Simulation summary

Within DFT (PBE), monoclinic Ca1 Cu1 F3 [No. 10] is found to have a conduction-band effective mass of 1.00 m0.
Within DFT (LDA), trigonal Au4 Cu2 Pd3 Sb3 [No. 156] (remark: doubtful: it includes the strain energy of another functional's geometry) is found to have a formation energy of 0.16 eV per atom.
rhombohedral Al1 Cu1 O6 Ti2 [No. 146] (uniaxial [1-100] strain of -1%) was studied in MACE-MPA-0+D3(BJ) (machine-learned potential), where its cell volume per atom equals 9.9 Å^3/atom.
BaMnAsCl [Cm] (+1.2% biaxial strain in the (001) plane) was studied in rev-vdW-DF2, where its maximum local spin moment equals 4.038 Bohr magnetons, its elastic strain energy equals 1.584 meV/atom and its average in-plane stress (σxx + σyy)/2 (tensile > 0) equals 0.786 GPa.
Within vdW-DF-cx, Cs3Cl2Br [Immm] is found to have a conduction-band effective mass of 0.39 m0.
Within DFT (PBEsol), tetragonal B2 Mn1 Nb2 [No. 127] is found to have a calculated bandgap of 0.00 eV.
tetragonal Al3 Cu1 Pt1 [No. 107] was studied in DFT (PBE), where its cell volume per atom equals 14.7 Å^3/atom.
Within DFT (PBEsol), monoclinic O8 Si1 Ti3 [No. 10] (-3.6% biaxial strain parallel to (001), zero out-of-plane strain) is found to have a hole effective mass (harmonic mean over directions) of 4.243 m0, an elastic strain energy of 46.54 meV/atom and an average in-plane stress (σxx + σyy)/2 (tensile > 0) of -21.52 GPa.